DFT results

When In$_{2}$GaYN$_{4}$ [Pm, no. 6] is calculated with DFT (LDA), the mean electron mass is 0.11 m_e. We ran r2SCAN+D3(BJ) on InGa$_{3}$S$_{4}$ [P3m1, no. 156] ((0001) plane strained biaxially by +1%) and found that its mean electron mass is 0.21 m_e. We ran DFT-PBEsol on CsSnClIBr [P4/mmm, no. 123] (uniaxial strain ∥ [100]: +2.4%, transverse dimensions constant) (remark: doubtful: the gap is so narrow that the bands may be inverted) and found that its hole mass (harmonic mean over directions) is 0.038 m_e. When GaZn [P4/mmm, no. 123] (in the unit cell of AgZn) is calculated with DFT-r2SCAN, the lowest optical phonon at the zone centre (negative if imaginary) is 136.6 cm⁻¹. When CaCdGe [P$\bar{6}$2m, no. 189] is calculated with DFT-r2SCAN (remark: doubtful), the density of states within about 0.2 eV of the Fermi level is 0.059 states/eV per atom. We ran DFT (LDA) on an isolated sheet of InTe (in the unit cell of InSe) and found that its ionization energy is 4.87 eV. We ran MACE-MPA-0 (machine-learned potential) on YSc$_{2}$Al$_{3}$N$_{6}$ [Cm, no. 8] and found that its energy of formation is -1.37 eV/atom. When TaTi$_{2}$NbO$_{8}$ [Pmmm, no. 47] is calculated with DFT-r2SCAN, the energy of formation is -3.12 eV/atom.